Computed values

La₂Si₂O₇ (amorphous), reaction Si-O + HF → Si-F + H-O of one molecule with one Si-O bond, for one representative 1.66 Å Si–O bond, attacked Si coordinated by 4 O, leaving O by 2 Si, Si–O–Si angle 118° by r2SCAN+rVV10 (remark: a learned potential made the glass) → calculated band gap E_g at Γ of the pristine host (no molecule present) 4.90 eV, calculated supercell band gap at Γ with the unreacted molecule nearby 4.73 eV
transition state no. 3 in the aqueous reaction of the fluorine anion F⁻ that cleaves the Si-O bond of SiF₃-OSi(OH)₃, a SiO₂ cluster model, 1 further explicit water, etchant at 1 mol/L, associative path; at this point: Si-O breaks and H transfer by ωB97M-V/SMD//B3LYP-D4 → Wiberg bond index of the Si–O bond to the leaving group 0.35, IAO atomic charge at the Si centre 2.00 e, IAO atomic charge on the departing O atom -0.95 e
rearranged form of fluorinated α-Al2O3(1-102), with terminal F and bridging F, after adsorbing 3.3 HF per nm², reaction HF(g) → HF(surface, split or whole), 1.22 nm² cell by HSE06//r2SCAN+rVV10 (remark: not checked against measurements; a rebuilt layer, which a real surface needn't reach) → average reaction energy from zero to this coverage -1.32 eV, mean energy change of the reaction on going from 1.6 nm⁻² to this coverage -1.40 eV
2H-WSe₂, pair made of interstitial hydrogen and a molybdenum atom occupying a tungsten lattice site (Hᵢ–Mo_W), 2H polytype, at the measured lattice, charge +1, Cs symmetry, local vibrational mode: the highest of 3 found about its light atoms by HSE → mode frequency (harmonic) 1368 cm-1
clean anatase TiO₂(101), F atom (bonded to Si; one of 2 alike) of intact adsorbed SiF4, at a coverage of 0.86/nm² by HSE06 ΔSCF on r2SCAN+rVV10 geometries (remark: not checked against measurements; at best metastable, as a reacted form is lower) → E_B(F 1s) − E_B(F 1s, F bonded to Si in SiF₄ gas) -3.01 eV
As-substituted Si dangling-bond site (two Si and one O back-bonds) near the Al₂O₃/Si(001) interface, interface 2 (lower Si(001) face in contact with Al₂O₃), 0.6 Å into the Si by HISS (remark: one site in one model; shallow levels aren't counted) → stable charge state at the Si VBM 0.00 e, stable charge state at the Si CBM -2 e
C [Fd-3m], W on C's site, charge -1, spin 1/2, about D2d symmetry, nucleus: C with 4 C at 1.50 to 1.56 Å, 2.58 Å from the atom with the most spin, mean of 4 alike by HSE → isotropic ¹³C hyperfine coupling constant 55.7 MHz, b(¹³C) (where A∥ = a + 2b) 2.29 MHz, Voronoi atomic spin population ρ 0.023 electrons, spin-up minus spin-down s occupation in the atom's PAW sphere 0.007 electrons, p contribution to the site's PAW-sphere spin magnetisation 0.011 electrons
amorphous InGaZnO4 (cooled at 3 K/ps), O atom (neighbours Zn at 1.94 Å (which has 4 O), Zn at 2.03 Å (4 O), Zn at 2.11 Å (4 O), In at 2.13 Å (6 O); 3.46 Å from the defect) at an O vacancy (charge +2; the missing O was bonded to 2 In and 2 Zn; nearest metals Zn at 2.1 Å, In at 2.2 Å, In at 2.3 Å, Zn at 2.5 Å and Ga at 2.7 Å) by LAK with a full core hole on r2SCAN geometries (remark: such values missed their lab check; a learned potential made the glass; includes a lasting rearrangement of the glass) → shift in the O K-edge absorption threshold with respect to the same atom without the defect 0.34 eV, shift of the intensity-weighted mean energy of the O K-edge absorption vs. the same atom with the defect absent -0.15 eV
hexagonal MoC [#187], interstitial lithium diffusion by r²SCAN → Q_B(Li, TS) from Bader charge analysis 0.75 e, magnetic moment of Li at the transition state 0 μ_B, relaxation volume at the saddle point 8.2 Å3, nearest lithium-carbon distance at the transition state 1.84 Å, nearest lithium-molybdenum distance at the transition state 2.21 Å
dissociation of adsorbed Mo((CH₃)₃CN)2(NH₃) into adsorbed Mo((CH₃)₃CN)2(NH₂) and adsorbed H on Mo/N-terminated β-Mo₂N(001) by rev-vdW-DF2 (remark: this method puts whole depositions too far uphill; the program warned about an electronic state) → ΔE_rxn (species adsorbed separately) -0.82 eV
reaction Mo(PhEt)2(g) + 32 H2O(g) → Mo(s) + 16 CO2(g) + 42 H2(g), PhEt: ethylbenzene by ωB97M(2) with measured sublimation enthalpies (remark: the same calculation in ωB97M-V missed its lab check) → Δ_rH(298 K) 13.06 eV
GaN, pair made of a manganese atom occupying a gallium lattice site and a germanium atom occupying a gallium lattice site (MnGa–GeGa), overall spin moment 3 μB when the defect charge is +2, 4 μB when it is +1 by DD-r2SCAN + one-dimensional multiphonon theory with HSE06 coupling (remark: the pair isn't bound at some charges; from an extrapolated curve; such values missed their lab check badly, and real capture can be far faster) → σ_p(T = 300 K) for direct multiphonon capture of a hole at a defect of charge +1 1.4e-16 cm²
elementary step HCOOH* ⟶ COOH* + H* on a Ru(101̄5) surface precovered with 2,4-dimethylpentadienyl (C7H11) at 1.2 nm⁻², 1.69 nm² cell, dmpd: 2,4-dimethylpentadienyl by rev-vdW-DF2 (remark: not checked against measurements) → ΔE_rxn (species adsorbed separately) -0.55 eV
cubic Ni₃Al [#221], AuCu₃-type structure, shear strain on (111) in [11̄0], with all other stresses allowed to relax by RPBE (remark: the same calculation in PBEsol missed its lab check) → ideal shear strength (first maximum of the true stress) 4.80 GPa
β-Si3N4(0001) with 6.0 NH2 and 6.0 NH per nm², band of the Si-N stretch of NH2 bonded to Si (2 modes per cell) at the reacting site before the step N-H* + SiMe3Cl → N-SiMe3* + HCl, 1.5 nm² cell by rev-vdW-DF2 → avg. bond length (stretching bonds) 1.741 Å
H interstitial near the interface between HfO₂/SiO₂ and Si₀.₅Ge₀.₅(001) strained to Si, 0.6 Å into the amorphous SiO2 from interface 1, the upper (001) face of Si0.5Ge0.5 against SiO2, bonded to 1 Ge + 1 Si at charge +1, bonded to 1 Si at charge -1 by HISS (remark: one site in one model; shallow levels aren't counted; its rebonding leaves an atom further out short of a bond; its depth differs with its charge) → stable charge state at the VBM of Si₀.₅Ge₀.₅ 1 e, stable charge state at the CBM of Si₀.₅Ge₀.₅ -1 e
the reaction SiH3CH3* → SiH2CH3* + H* on Ni-terminated δ-Ni2Si(100) (axes b < a < c) precovered with 5.7 Cl per nm², 1.05 nm² cell by r2SCAN+rVV10//rev-vdW-DF2 (remark: the same calculation in rev-vdW-DF2 missed its lab check on clean surfaces' barriers; the saddle is mainly another motion than the bond's breaking) → activation energy from the adsorbed reactant 0.34 eV, apparent activation barrier, referenced to the gas-phase reactant -1.45 eV, TS energy shift, covered minus clean surface, gas-referenced 0.43 eV
short-circuited Cr(111)/HfO₂(111)/Cr(111) capacitor with the film in the ferroelectric Pca2_1 phase, film thickness 6 cation planes, BCC Cr electrodes strained to the film, sharp interfaces, single domain, cubic fluorite reference for P by RPBE on r2SCAN+rVV10 geometries (remark: the same calculation in HSE06 missed its lab check; the electrode is strained by up to 5.6%; sensitive to spin) → n-type Schottky barrier with polarisation pointing away from the interface 1.27 eV, electron barrier Φ_e at the interface with positive bound polarization charge 1.70 eV, p-type Schottky barrier with polarisation pointing away from the interface 3.32 eV, hole Schottky barrier height with polarization pointing toward the interface 2.89 eV
cubic MgZn₇Se₈ [#216], hafnium atom occupying a magnesium lattice site (HfMg), chemically ordered alloy, growth conditions giving the lowest formation energy, Δμ(Hf) = -1.25 eV, Δμ(Mg) = -1.24 eV with respect to elemental Hf and Mg by r2SCAN with HSE06 band edges (remark: not checked against measurements) → formation energy in the +2 charge state with the Fermi level at the valence band maximum -1.46 eV, midgap formation energy 1.04 eV
SiH₃OC(CF₃)(CHC(CF₃)(O)) surface species on Rh(100) by detailed balance with unit sticking on optB88-vdW//rev-vdW-DF2 (remark: the same calculation in rev-vdW-DF2 missed its lab check on binding energies; some starts fell apart, so it may be short-lived) → base-10 logarithm of the desorption rate constant in s⁻¹ at 200 °C -9.7, base-10 logarithm of the desorption rate constant in s⁻¹ at 300 °C -4.6, base-10 logarithm of the desorption rate constant in s⁻¹ at 400 °C -1.0
gaseous PdCl2(tmeda), name: dichloro(tetramethylethylenediamine)palladium by PBE0-D3(BJ)//ωB97X-D3(BJ) (remark: not checked against measurements) → vertical ionization energy 8.07 eV, adiabatic ionization potential 7.94 eV, vertical electron affinity (VEA) 0.36 eV, electron affinity (adiabatic) 1.26 eV, negative-ion vertical detachment energy 2.16 eV
RuCp2 adsorbed on α-quartz SiO2(0001) with 9.7 F per nm², molecular adsorption, coverage 0.70 nm⁻² by RPBE-D3//r2SCAN+rVV10 (remark: not checked against measurements) → E_ad (negative values indicate attraction to the surface) -0.32 eV
amorphous indium-gallium oxide (2:1 In:Ga), O atom (bonded to 1 In and 2 Ga; 3.09 Å from the defect) at interstitial H (charge -1; as H on metal; nearest metals Ga at 1.6 Å, In at 2.5 Å, In at 2.8 Å, In at 3.0 Å and Ga at 3.2 Å) by r²SCAN (remark: not checked against measurements; a learned potential made the glass; usually not the lowest form at this charge; without the cell's charged background, about 0.2 eV higher per unit of positive charge; with the core hole its sign may differ) → initial-state chemical shift of the O 1s binding energy from its mean in the defect-free film 0.06 eV, initial-state O 1s core-level binding energy shift relative to the same atom in the defect-free structure -0.15 eV
ZnSnO₃ (amorphous), reaction Sn-O + H2 → Sn-H + H-O of one molecule with one Sn-O bond, attack at the Sn of one SnO6 unit, on a typical 2.18 Å bond whose leaving O is linked to 1 Zn and 2 Sn at 96° and 118° to it by r2SCAN+rVV10 (remark: a learned potential made the glass; reducing the cations instead may be far more favourable; the molecule falls apart with no barrier) → calculated HOMO–LUMO gap of the product cell at Γ 1.36 eV
reaction Cu(P(CH3)3)(acac)* → Cu(acac)* + P(CH3)3* on Al-terminated θ-CuAl2(001) precovered with 5.5 C2H5 per nm², 1.83 nm² cell, acac: acetylacetonate by RPBE//rev-vdW-DF2 (remark: the surface itself rearranges; the layer rearranges into a higher form than its reference, and a lower one may exist; a lower path, on which other bonds change too, may exist; it binds differently on the clean surface; the clean surface's value is doubtful) → TS energy shift, covered minus clean surface, gas-referenced 4.54 eV
the reactant complex of the gas-phase ligand exchange PtF6 + SiH2Cl2 → PtClF5 + SiH2ClF, triplet by PBE0-D3(BJ)//ωB97X-D3(BJ) (remark: not checked against measurements; strong spin-orbit coupling is left out) → ΔH_298 with respect to the isolated reactants -82.5 kJ/mol
bare TiN(100), surface Ti atom (bonded to 5 N, and to C of the adsorbate; 0.1 Å above the adsorbate-free surface's top heavy atom; one of 2 alike) beside the adsorbed product of the step AlMe2* → AlMe* + Me* (earlier: AlMe3 monomer dissociates at its bond to Me), coverage 0.86 per nm² by r2SCAN ΔSCF on r2SCAN+rVV10 geometries (remark: its lab check passed, but had no case like this; the program warned about the relaxation's electronic state; the product may have lower forms) → XPS chemical shift of Ti 2p3/2 from the substrate component 0.42 eV, Ti 2p3/2 BE shift from the substrate line (initial-state part only) 0.33 eV, Ti 2p3/2 XPS shift due to final-state effects, measured from the substrate's own peak 0.09 eV
bilayer of HfSSe (S-Hf-Se from the bottom) on HfSSe (Se-Hf-S from the bottom) midway between AcB CbA and AcB AcB stacking, anion positions in capital letters, lowest atomic plane first by optB86b-vdW (remark: not checked against measurements; sensitive to the choice of valence shells) → E_rel (reference: AcB CbA stacking) 0.44 meV per unit cell, interlayer gap Δz between the interfacial atomic planes 3.109 Å
short-circuited TiN(111)/Hf₀.₅Zr₀.₅O₂(001)/TiN(111) capacitor with a polar Pca2_1 film and Ti-terminated electrodes, 8 cation planes thick, ordered alloy, rock-salt TiN strained to fit the film, abrupt single-domain model, polarization counted from cubic fluorite, polarized from bottom to top, with one added H atom between cation planes 5 and 6 from the bottom, one per 79 Å², neutral cell by r2SCAN+rVV10 (remark: not checked against measurements; the film became distorted at an interface) → relaxed separation between the added H and the closest Zr 2.20 Å, relaxed separation between the added H and the closest O 2.13 Å, relaxed separation between the added H and the closest Hf 2.00 Å
vacancy-compensated Be-doped HfO₂ (monoclinic, P21/c) with 3.12% Be on cation sites and 1.56% vacancies on O sites, +2% biaxial strain relative to the polar phase's (001) plane, lowest-energy orientation for this phase, one Hf₃₁BeO₆₃ SQS cell by HSE06 on r2SCAN+rVV10 geometries (remark: not checked against measurements) → calculated bandgap energy (counting any defect levels) 5.40 eV
reaction Al(EtCp)* → Al* + (EtCp)* on Al-terminated NiAl(100) by r2SCAN+rVV10//rev-vdW-DF2 (remark: the same calculation in rev-vdW-DF2 missed its lab check; an adsorbate's ring lies on the surface, and has nearly left its metal; the barrier may be far too high, as the path may not begin at the reactant's lowest pose) → activation energy from the adsorbed reactant 0.45 eV
one excess Rh atom in hydrogenated a-SiCN at 21 at.% H, charge state 0, averaged over cells by HSE06 on r2SCAN geometries (remark: not checked against measurements; the glass is a bond-switching model; the guest binds to a flaw of the glass in some cells; a saddle is unconfirmed) → migration barrier over 10 Å from the lowest-energy site 2.72 eV